Computed values

crystal, space group, case, method, ΔE_sub [eV]
zinc-blende HgSe, F-43m, "Sc substituting for Hg, 1 in 16", MACE-MPA-0 (machine-learned potential), -2.54
Ag3PS4, Pmn21, "I substituting for S (site 2 of 3), 1 in 16", HSE06, 1.11